Calculated properties

According to HSE06+D3(BJ), H_i near the a-Al2O3/1L-MoS2 interface (0.4 Å into the monolayer MoS2 from interface 2, bonded to 1 S at charge +1, bonded to 1 S at charge -1) (remark: one site in one model; this method missed its lab check) has an isotropic Mo-95 hyperfine coupling constant of the atom with the largest spin density, charge state 0 of 43.5 MHz.
At the HSE06+D3(BJ) level, O_i near the a-SiO2/1L-MoS2 interface (0.2 Å into the monolayer MoS2 from interface 1, bonded to 1 S at charge 0, bonded to 1 S at charge -2) (remark: one site in one model; a charge may be bound only by the small cell; this method missed its lab check) shows an isotropic Mo-95 hyperfine coupling constant of the atom with the largest spin density, charge state -1 of 8.5 MHz.
At the HSE06+D3(BJ) level, a V_O–H pair near the amorphous HfO2/1L MoS2 heterointerface (z = 1.1 Å into amorphous HfO2, with z = 0 at interface 1) (remark: one site in one model; the passivant doesn't stay bonded at the defect; a broken-symmetry spin state; this method missed its lab check) shows an isotropic Mo-95 hyperfine coupling constant of the atom with the largest spin density, charge state 0 of 42.8 MHz.